| compound | space group | system | method | electron affinity [eV] | expt. |
|---|---|---|---|---|---|
| CuPt-ordered In2PAs | R3m | (11-20) surface, 4.2 Å film | hybrid DFT (HSE06) | 3.31 | - |
| tetragonal ZrTiO₄ | #119 | (100) surface plane, 7.8 Å thick film | HSEsol | 3.32 | - |
| rocksalt PbS | - | (001) surface plane, 17.7 Å thick film | TPSS | 3.33 | PbS (Fm-3m): electron affinity 4.6 eV (300 K) |
| monoclinic YLuCl₆ | #5 | two-dimensional (2D) nanosheet, 2L | r2SCAN+D3(BJ)-ATM | 3.16 | - |